Computed values

At the transition-state theory on r²SCAN+rVV10 level, the reaction O-H* + SiMeCl3 → O-SiMeCl2* + HCl (first ligand exchange) on α-cristobalite SiO2(101) surface with 4.9 single silanol groups/nm² (cell area 1.63 nm²) (remark: this method missed its lab check on barriers) shows a log10 reaction rate (s⁻¹ per free site, from the gas, 1 Torr, 100 °C) of -5.3, a log10 reaction rate (s⁻¹ per free site, from the gas, 1 Torr, 200 °C) of -4.1, a log10 reaction rate (s⁻¹ per free site, from the gas, 1 Torr, 300 °C) of -3.3, a log10 reaction rate (s⁻¹ per free site, from the gas, 1 Torr, 400 °C) of -2.8, a log10 surface reaction rate constant (s⁻¹, from the adsorbed state, 100 °C) of 0.2 and a log10 surface reaction rate constant (s⁻¹, from the adsorbed state, 200 °C) of 2.5.
According to RPBE//rev-vdW-DF2, Mo(C6H6) adsorbed on Mo(321) (remark: the same calculation in rev-vdW-DF2 missed its lab check) has a formation energy w.r.t. Mo(s) + CH4(g) + H2(g) of 6.51 eV.
According to HSE06 on r²SCAN geometries, an O atom (bonded to 1 Ga and 2 Zn; 3.24 Å from the defect) at an O vacancy holding two H (charge 0; as two H on metals; the missing O was bonded to 1 Ga and 3 Zn; nearest metals Zn at 1.7 Å, Zn at 1.9 Å, Zn at 1.9 Å, Ga at 2.4 Å and In at 3.5 Å) in amorphous oxide with a metal composition of In:Ga:Zn = 1:2:1 (remark: such values missed their lab check; a learned potential made the glass; includes a lasting rearrangement of the glass) has a C_Q (e²qQ/h) of ¹⁷O of 3.14 MHz.
According to RPBE//r²SCAN+rVV10, the etch reaction HfF4(s) + pyridine(g) → HfF4(py)(g) (py = pyridine) of bulk crystalline HfF4 (C2/c) (remark: only r2SCAN+rVV10 has a lab check's verdict) has a total reaction energy per atom removed of -0.21 eV.
According to LAK on r²SCAN geometries, an O atom (bonded to 1 In and 3 Zn; 3.73 Å from the defect) at interstitial H (charge +1; as a hydroxyl; nearest metals In at 2.5 Å, Zn at 2.5 Å, Zn at 2.5 Å, Zn at 2.7 Å and In at 2.8 Å) in amorphous oxide with a metal composition of In:Ga:Zn = 1:1:4 (remark: such values missed their lab check; a learned potential made the glass; includes a lasting rearrangement of the glass) has a C_Q (e²qQ/h) of ¹⁷O of 2.71 MHz.
At the r²SCAN + T-matrix and Boltzmann transport level, S on O's site in MgO (Fm-3m) (neutral) (remark: this method missed its lab check) shows a defect concentration giving ΔκL/κL,0 = −10% at 300 K of 3.4e+19 cm⁻³ and a defect concentration giving ΔκL/κL,0 = −50% at 300 K of 7e+20 cm⁻³.
According to HSE06 on r²SCAN geometries, an O atom (neighbours Ga at 1.86 Å (which has 4 O), Zn at 1.99 Å (4 O), In at 2.20 Å (6 O), In at 2.22 Å (5 O); 3.96 Å from the defect) at an O vacancy holding one H (charge +1; as H on metal; the missing O was bonded to 3 In and 1 Zn; nearest metals In at 2.0 Å, In at 2.2 Å, Zn at 2.2 Å, In at 2.7 Å and In at 3.5 Å) in amorphous In-Ga-Zn oxide (In:Ga:Zn = 5:1:3) (remark: such values missed their lab check; a learned potential made the glass) has a C_Q (e²qQ/h) of ¹⁷O of -3.27 MHz and an electric field gradient asymmetry parameter of 0.25.
According to scalar-relativistic r²SCAN, an isolated pair of neutral Ga and Au atoms (lowest electronic state found) has a highest occupied molecular orbital energy at a separation of 1.4 Å of -4.59 eV, a highest occupied molecular orbital energy at a separation of 1.5 Å of -4.76 eV, a highest occupied molecular orbital energy at a separation of 1.6 Å of -4.91 eV, a highest occupied molecular orbital energy at a separation of 1.8 Å of -5.16 eV, a highest occupied molecular orbital energy at a separation of 2 Å of -5.35 eV and a highest occupied molecular orbital energy at a separation of 2.2 Å of -5.47 eV.
At the optB88-vdW//rev-vdW-DF2 level, the surface reaction SiI3CH3* → SiI2CH3* + I* on the Si-terminated PtSi(011) surface (axes b < a < c) (remark: the same calculation in rev-vdW-DF2 missed its lab check) shows a barrier height from the adsorbed reactant to the transition state of 0.23 eV and an apparent activation energy relative to the gas-phase reactant of -0.60 eV.
At the HSE06 ΔSCF on r²SCAN+rVV10 geometries level, a surface O atom (bonded to Hf, and to Hf of the adsorbate; accepting an H bond from O; level with the adsorbate-free surface's top heavy atom) beside the adsorbed product of the step O-Hf(C5H5)(NMe2)2* + H2O → O-Hf(C5H5)(NMe2)(OH)* + HNMe2 (earlier: HfCp(NMe2)3 binds at O-H and loses NMe2 as HNMe2) on surface-hydroxylated m-HfO2(-111) (2.3 OH_t and 2.3 OH_br per nm²) (adsorbed at an areal density of 0.76/nm²) (remark: its lab check passed, but had no case like this; the product may have lower forms) shows an O 1s core-electron binding energy (CEBE) from the adsorbate-free substrate's vacuum level on a scale anchored to one measured line of 534.83 eV and a ΔEB(O 1s) relative to the substrate line of -0.36 eV.
According to harmonic transition-state theory on r²SCAN+rVV10//rev-vdW-DF2, the reaction CCCC(CF2)O* → CCCC(CF)O* + F* on Al-terminated θ-CuAl2(001) (remark: the same calculation in rev-vdW-DF2 missed its lab check on barriers) has a log10 of the forward rate constant in s⁻¹ at 200 °C of 8.9, a log10 of the forward rate constant in s⁻¹ at 300 °C of 9.6 and a log10 of the forward rate constant in s⁻¹ at 400 °C of 10.1.
At the r²SCAN ΔSCF on r²SCAN+rVV10 geometries level, a surface Zn atom (bonded to 3 O, and to F of the adsorbate; 1.6 Å below the adsorbate-free surface's top heavy atom) beside intact adsorbed WF6 on bare a-InGaZnO4 (adsorbed at an areal density of 0.86/nm²) (remark: its lab check passed, but had no case like this; one small patch, and a learned potential made the glass; partly dissociated, with a bond stretched by over 18%; its calibration, in a metal, may not carry over; a bond of the surface opens) shows a Zn 2p3/2 core-electron binding energy (CEBE) from the adsorbate-free substrate's vacuum level on a scale anchored to one measured line of 1027.63 eV.